| Formula | Space group | Theory | Remark | Computed widest gap in the density of states around EF [eV] |
|---|---|---|---|---|
| Li16BC15 | Fmm2, no. 42 | PBE0@PBE | doubtful | 2.864 |